Computed values

r²SCAN+SOC predicts that a cadmium-on-silver substitution (CdAg) in Zr5AgSn3 [P63/mcm, #193] (1 out of 4) (remark: doubtful: it includes the strain energy of another functional's geometry) has a substitution energy of -0.06 eV.

rev-vdW-DF2 gives a (0 1 0)-oriented GaAl2N3 surface [Cc, #9] (14.1 Å thick) (remark: doubtful: it includes the strain energy of another functional's geometry) a specific surface energy of 2.32 J m⁻².

LDA gives the (10-10) surface of Ca2Mg3Ag [P63/mmc] (5.3 Å film) (remark: doubtful) a DOS within ~0.2 eV of EF of 0.715 states/eV per atom.

HSE gives Y2NO [R-3m, #166] a calculated band-gap energy of 0.00 eV.

SCAN+rVV10 gives a (1 0 0)-oriented In2AlAs2Sb surface [I-4m2, #119] (4.3 Å thick) a CBM depth below vacuum of 3.65 eV.

r²SCAN+D3(BJ) gives TaSn2Pt2Se10 [P-3m1] a DOS within ~0.4 eV of EF of 0.197 states/eV per atom.

WC predicts that a neutral N vacancy (site 2 of 2) in Al2NP [P3m1] (32-atom cell) (remark: doubtful) has a total spin magnetic moment of the cell of 0.941 μ_B.

SCAN+rVV10 gives Co7Cu3 [P-6m2, #187] a DOS within ~0.4 eV of EF of 0.669 states/eV per atom, a spin polarization near EF of -58.84 % and a largest single-site spin moment (m_max) of 1.824 μ_B.

HSE gives a (10-10)-oriented Nb surface [P63/mmc, #194] (4.7 Å thick) a vacuum work function of 3.88 eV. In experiments on Nb (Im-3m), the work function is 3.95 eV (zero-temperature intercept of linear fit in T).

r²SCAN+SOC gives a (0 0 1)-oriented BeTl2GeTe4 surface [I-42m, #121] (13.1 Å thick) (remark: doubtful: it includes the strain energy of another functional's geometry) a specific surface energy of 0.51 J m⁻².

HSE gives neutral antisite vanadium on the aluminum sublattice in Zr2VAl3 [R-3m, #166] (24-atom supercell) a DOS within ~0.4 eV of EF of 0.631 states/eV per atom.

r²SCAN+D3(BJ) gives a sheet of PoHgSe2 [C2/m] (2 layers) (remark: doubtful) an electron effective mass of 0.40 mₑ.

r²SCAN0 predicts that a copper-on-iron substitution (CuFe) in betaII-Li2FeSiO4 (1 out of 4) has a calculated HOMO-LUMO gap of 1.625 eV, a total spin magnetic moment of the cell of 13 μ_B and a largest single-site spin moment (m_max) of 4.137 μ_B.

HSE gives a bromine-on-tellurium substitution (BrTe) (site 2 of 7) in HfPd3Te7Se [P3m1, #156] (1 out of 21) (remark: doubtful: it includes the strain energy of another functional's geometry) a substitution energy of -0.30 eV.

SCAN+rVV10 predicts that a (0 0 1)-oriented Sc2SbS surface [Pnma, #62] (13.1 Å thick) has a vacuum work function of 2.58 eV.

mBEEF gives an iron-on-platinum substitution (FePt) in Zr3Pt2AuAl3 [P31m, #157] (1 out of 6) a DOS within ~0.4 eV of EF of 0.452 states/eV per atom.

r²SCAN gives an iodine-on-selenium substitution (ISe) in Cu5Se2O [P21/m, #11] (1 out of 8) a DOS within ~0.4 eV of EF of 0.330 states/eV per atom.

PET-OMat-S (machine-learned potential) predicts that the (110) surface of ScZr4In5 [P4/mmm] (8.8 Å film) has a specific surface energy of 1.11 J m⁻².

optB88-vdW predicts that a palladium-on-scandium substitution (PdSc) in thortveitite-type Sc2Si2O7 (x_Pd = 10%) has a total spin magnetic moment of the cell of 1 μ_B and a largest single-site spin moment (m_max) of 0.588 μ_B.

HSE predicts that neutral interstitial gallium (Ga_{i}) in Ba2Pd6GaAs [R-3m, #166] (30-atom supercell, elemental reference states) (remark: doubtful: it includes the strain energy of another functional's geometry) has an energy of formation of 0.76 eV.

HSE gives a titanium-on-silicon substitution (TiSi) (4-fold site) in Pt2Si3 [P63/mmc, #194] (1 out of 18) a DOS within ~0.4 eV of EF of 0.225 states/eV per atom.

HSE06+D3(BJ) gives Cd substituting for In in InGa7Se6S2 [P3m1] (1 in 4) (remark: doubtful) a total spin magnetic moment of the cell of 0.500 μ_B and a largest single-site spin moment (m_max) of 0.127 μ_B.

GGA-PBEsol predicts that the (100) surface of Pb2CdS3 [Immm] (4.0 Å film) has a specific surface energy of 0.27 J m⁻².

HSE predicts that a manganese-on-nickel substitution (MnNi) in Ni2SiO4 spinel (1 out of 8) has an a-axis length of 8.085 Å, an average of the 6 shortest interatomic distances from the doping site of 2.130 Å and a relative change in volume per atom of 1.433 %.